First-principles data

Compound; Case; Theory; Remark; Result
gallium nitride; fluorine incorporated on the nitrogen sublattice paired with beryllium incorporated on the gallium sublattice, total magnetic moment 1 μB for q = 0 and 0 μB for q = -1; DFT-HSE06; "one charge is never the lowest (negative U); such barriers missed their lab check, and real ones can be far lower"; "height of the crossing point above the initial-state minimum in the configuration coordinate diagram, electron capture at q = 0 0.07 eV; ΔEb for e⁻ capture (Marcus), initial charge state 0 0.07 eV; classical barrier to hole trapping by the defect in charge state -1, from configuration-coordinate curves 0.80 eV; hole capture barrier from Marcus theory (initial charge state -1) 0.63 eV"
amorphous In-Zn oxide (In:Zn = 1:5); "Zn atom (bonded to 3 O and 1 H; to 5 O without the defect; 1.76 Å from the defect) at an O vacancy holding one H (charge -1; as H on metal; the missing O was bonded to 1 In and 3 Zn; nearest metals Zn at 1.8 Å, Zn at 2.0 Å, Zn at 2.2 Å, In at 2.7 Å and Zn at 3.0 Å)"; DFT-r2SCAN; "such values missed their lab check; a learned potential made the glass; it may ionize in a larger cell; metals trap two of the electrons, and in HSE06 such forms are almost never as stable as charge +1; includes a lasting rearrangement of the glass"; "⁶⁷Zn quadrupole coupling C_Q (eQV_zz/h) -27.8 MHz; electric field gradient asymmetry parameter 0.15"
α-Al2O3(0001), hydroxylated, 15.3 bridging OH groups/nm²; "reaction (O)2AlMe* + H2O → (O)2Al(OH)* + CH4 (co-reactant's ligand exchange; following O-H* + AlMe3 → O-AlMe2* + CH4 and then O-H* + O-AlMe2* → (O)2AlMe* + CH4; the grafted Al is bonded to two O and one OH of the surface), periodic surface cell, 1.37 nm²"; transition-state theory on HSE06-D3(BJ)//r2SCAN+rVV10; r2SCAN+rVV10 missed its lab check on barriers; "log10(k/s⁻¹) from the adsorbed state at 300 °C 2.1; log10(k/s⁻¹) from the adsorbed state at 400 °C 3.5"
α-quartz silica; tin incorporated on the silicon sublattice paired with arsenic incorporated on the silicon sublattice, charge 0, spin 1/2, about C1 symmetry, nucleus: O with 1 As at 1.74 Å and 1 Sn at 1.93 Å, 1.74 Å from the atom with the most spin; r2SCAN on HSE06 geometries; this charge is never the stable one; "nuclear quadrupole coupling constant of ¹⁷O -7.62 MHz; spin-up minus spin-down electron count in the atom's Voronoi cell 0.028 electrons"